ceria (CeO2) [Fm-3m, cubic], O vacancy paired with Sc at the Ce position (V_O–Sc_Ce), charge state +1; r2SCAN (remark: such values missed their lab check, which had only other elements); initial-state chemical shift of the Ce 3d binding energy with respect to the defect-free host, averaged over 3 atoms located 3.1 Å from the center of the defect: -0.03 eV; Ce 3d binding energy shift relative to defect-free bulk in the initial-state approximation (single atom 4.7 Å from the defect centre): 0.04 eV; Ce 3d binding energy shift relative to defect-free bulk in the initial-state approximation (single atom 4.8 Å from the defect centre): 0.05 eV; initial-state chemical shift of the Ce 3d binding energy with respect to the defect-free host, averaged over 3 atoms located 4.9 Å from the center of the defect: 0.19 eV; Ce 3d binding energy shift relative to defect-free bulk in the initial-state approximation (single atom 5.6 Å from the defect centre): 0.16 eV; Ce 3d binding energy shift relative to defect-free bulk in the initial-state approximation (single atom 5.7 Å from the defect centre): 0.18 eV